{"compound": "amorphous SiO2 on amorphous InGaZnO4 (model 2)", "system": "Si atom (bonded to 3 O at 1.59 Å and 1 H at 1.64 Å; bonded to the added H; 5.7 Å into the amorphous SiO2 from the interface) at an O vacancy with added H (charge +1; 5.7 Å into the amorphous SiO2 from the interface) in a stack", "method": "r2SCAN ΔSCF on HSE06 geometries", "remark": "atoms' shifts narrowly missed their lab check; one small model of the interface; a final state kept from drawing electrons into an empty level; the frozen core made Si's shifts 12% too large in test molecules", "core-level Si 2p binding-energy shift (relative to the mean line inside the amorphous SiO2 without the defect) [eV]": 1.77}
{"compound": "gaseous SiCl3(NH2)", "system": "name: aminotrichlorosilane", "method": "binary-encounter-Bethe (BEB) theory on G0W0 levels//ωB97X-D3(BJ)", "remark": "not checked against measurements", "electron energy at the peak of the ionization cross section [eV]": 70}